Crystal  Space group  System  Functional  D(E) averaged from about 0.2 eV below to about 0.2 eV above EF [states/eV per atom]
SrHfSb6  Cm  at 3 GPa  PBE  0.453